We ran BEEF-vdW on AlGaSc₂N₄ (space group P4/mmm) (external pressure of 1.5 GPa) and found that its volume is 10.5 Å³/atom.

When tetragonal scheelite NbLuO₄ ((001) in-plane biaxial strain of +1%) is calculated with optB88-vdW, the calculated band gap is 3.71 eV.